Calculations on Sc4AsTe3 (Cmmm) with derived from Eliashberg theory (on r2SCAN's linear response, with PBEsol's spin-orbit correction) yield a thermodynamic critical field at 0 K of 0 mT. Calculations on ThB2C (R-3m) with derived from Eliashberg theory (on r2SCAN's linear response, with PBEsol's spin-orbit correction) yield a thermodynamic critical field at 0 K of 0 mT. With derived from Eliashberg theory (on r2SCAN's linear response, with PBEsol's spin-orbit correction), we obtain for Bi3Th2Ca (Immm, #71) a thermodynamic critical field at 0 K of 0 mT. With derived from Eliashberg theory (on r2SCAN's linear response, with PBEsol's spin-orbit correction), we obtain for trigonal iridium ditelluride a thermodynamic critical field at 0 K of 45 mT.